We ran r²SCAN+rVV10 on Cu8Ge3 in P2_1/m and found that its shear elastic modulus is 49 GPa and its elastic modulus (E) is 133 GPa.
We ran DFT (r2SCAN) on BiCu3S4 in Pmn2_1 and found that its shear elastic modulus is 16 GPa and its elastic modulus (E) is 46 GPa.